{"formula": "InGa₅BSb₇", "sg": "R3m", "xc": "HSE12s", "volume [Å³/atom]": 28.1}
{"formula": "La₂GaFeO₆", "sg": "R3̄", "xc": "optB86b-vdW", "remark": "not the ground state", "largest spin moment on one atom [μB]": 3.950}